Computed values

formula	symmetry	system	functional	result
InGaZnO4	P2/m	Re on Ga's site, Ga and Zn ordered in rows, charge +3, spin 1/2, about Cs symmetry	PBEsol on HSE06 geometries	spin population summed over all Ga atoms 0.02 electrons; spin population summed over all In atoms 0.02 electrons; spin population summed over all O atoms 0.35 electrons; spin population summed over all Re atoms 0.61 electrons; spin population summed over all Zn atoms 0.01 electrons
gallium(III) nitride	-	complex formed by a Ga vacancy and a H interstitial, charge -1, spin 1/2, about C1 symmetry	PBEsol on HSE06 geometries	spin population summed over all Ga atoms 0.01 electrons; spin population summed over all H atoms 0.00 electrons; spin population summed over all N atoms 0.99 electrons